Computed values

formula, symmetry, case, functional, remark, result
"OH-terminated SiO2(101) (α-cristobalite, single silanols, 4.9 OH nm⁻²)", -, "etch step (*O)2SiF2 + HCl(g) + NH3(g) → (*O)SiClF2 + *OH + NH3(g) (HCl breaking the Si-O back bond, with NH3 as the proton's relay; once the site has reacted with 1 HF), simulation box with 1.63 nm² in-plane area", HSE06-D3(BJ)//r2SCAN+rVV10, r2SCAN+rVV10 missed its lab check on barriers; a better way to the gas may need less; a higher saddle may lie on the way; a proton is already shared or passed in the adsorbed state; the saddle covers only a later part of the step, "effective activation energy Ea,eff (largest rise from any state to any subsequent state, desorption included) 2.11 eV"
ceria (CeO2), -, Ir on the Ce site (IrCe), G₀W₀@r2SCAN + r2SCAN relaxation energies, "spin-orbit coupling matters here, and is left out; less sure for a partly filled d or f shell; r2SCAN misplaces the host's 4f levels; a charge may not be stable; the host's gap may be too narrow; a doubtful quasiparticle; not converged with the cell's size; not checked against measurements", (0/-) thermodynamic transition level above the valence band edge 2.46 eV
perovskite (SrTiO3)_8 containing 4 Sr-site Ca and 4 Ti-site Hf, -, "SG P1, 1 SQS cell, unstressed, pc axes a ≤ b ≤ c", DFT-LDA, not checked against measurements; the perovskite cell's tilts and polarity may come from its cation order; omits the quantum motion that keeps real SrTiO3 non-polar; includes local shifts around the defects, average polar displacement of Ti along a 0.019 Å; b component of the average Ti polar displacement 0.076 Å; average c-axis polar displacement of titanium atoms 0.029 Å
otherwise clean GaP(110), -, "reaction H2(g) + Cl* → H* + HCl(g) (exchange with a surface group; the molecule's H atom bonds to the surface group's Cl atom, and the rest of the molecule stays on the surface) at a surface Ga atom, one P neighbour carrying H, 1.25 nm² slab cell", r2SCAN+rVV10, the saddle covers only part of the step, TS bond length of the new H-Cl bond 3.55 Å; H-H distance at the transition state (a bond that the reaction breaks) 0.75 Å; TS bond length of the scissile Ga-Cl bond 2.62 Å
dissociation of adsorbed N2H4 into NH2NH* and H* on Ru(0001) bearing 1.3 hexafluoroacetylacetonate per nm², -, "1.59 nm² cell, hfac: hexafluoroacetylacetonate", optB88-vdW//rev-vdW-DF2, the same calculation in rev-vdW-DF2 missed its lab check on clean surfaces' barriers, "activation barrier relative to the adsorbed reactant 1.22 eV; reverse barrier height, Eb,rev, from products at infinite separation on the surface 1.56 eV"
"Co(CO)2 adsorbed on (110)-oriented, Al/Co-terminated CoAl after predeposition of 13.2 Al atoms per nm²", -, slab area 0.91 × 10⁻¹⁴ cm² per cell, rev-vdW-DF2, -, minimum bond length from adsorbed-species cobalt to surface aluminum 2.45 Å; Co–C bond length in the adsorbate 1.75 Å; C–O bond length in the adsorbate 1.17 Å
"free-standing ZrO2 slab (parent phase: monoclinic P21/c, orientation: (111), cation layers: 6)", -, "bare film, 1 Zr replaced by Ti per 49 Å², dopants one cation layer below the surface", one-shot HSE06 on r2SCAN+rVV10 orbitals and geometries, not checked against measurements; the k-mesh can miss a band edge, ionization energy of the surface near the dopants 7.86 eV; ionisation energy of the far face 7.73 eV; electron affinity χ on the dopant side 2.74 eV; E_vac − E_CBM at the far surface 2.61 eV; calculated band gap Eg (counting any surface states) 5.12 eV
bixbyite In2O3, "Ia-3, cubic", "Y on the In site (YIn), C2 site of the In sublattice, net charge +2, 1x10^20 defects per cm^3, ignoring scattering by free electrons and holes", HSE06 (partly with r2SCAN force constants) + T-matrix and Boltzmann transport, the same calculation in r2SCAN missed its lab check on dopants that give free carriers; the defect's scattering is probably a little low, phonon thermal conductivity at 200 K 17.6 W/(m·K); phonon thermal conductivity at 400 K 8.37 W/(m·K); phonon thermal conductivity at 600 K 5.80 W/(m·K)